DFT results

Ti3V2N4 (#12); HSE06; density of states within about 0.2 eV of the Fermi level 0.172 states/eV per atom
BaPdF5 (#71); r2SCAN; density of states within about 0.2 eV of the Fermi level 0.087 states/eV per atom
V5AlC2 (#187); r2SCAN; density of states within about 0.2 eV of the Fermi level 0.859 states/eV per atom
MnTaSe3 (#11), at p = 4 GPa; rVV10; density of states within about 0.2 eV of the Fermi level 0.483 states/eV per atom; largest spin moment on one atom 2.977 μB
Pd7Al (#139), lattice fixed to that of Ag7Al; r2SCAN; density of states within about 0.2 eV of the Fermi level 1.218 states/eV per atom
NbGaF3 (#221); r²SCAN-L; density of states within about 0.2 eV of the Fermi level 1.319 states/eV per atom
TiCo3 (Fm-3m); PBEsol; density of states within about 0.2 eV of the Fermi level 2.271 states/eV per atom; mean Fermi velocity 1.224 10⁵ m/s; spin polarisation near the Fermi level -70.53 %; largest spin moment on one atom 1.454 μB
Rh2Al3 (#164); HSE06; density of states within about 0.2 eV of the Fermi level 0.475 states/eV per atom
Pd5Ag2Te (#107), -2.4% [001] uniaxial strain; mBEEF; density of states within about 0.2 eV of the Fermi level 0.410 states/eV per atom
HgSe (#139); PBEsol; density of states within about 0.2 eV of the Fermi level 0.464 states/eV per atom; mean Fermi velocity 7.427 10⁵ m/s
Sr2Pt4SnGeSi2 (#115), at p = 16 GPa; PBEsol; density of states within about 0.2 eV of the Fermi level 0.401 states/eV per atom
Ir3Se2Te4 (#12), +0.75% [100] uniaxial strain; v2-sregTM; density of states within about 0.2 eV of the Fermi level 0.184 states/eV per atom